First-principles data

BaSr3Pd2Ag6Ga8 (space group Fmm2, No. 42); HSE06; calculated energy gap 0.00 eV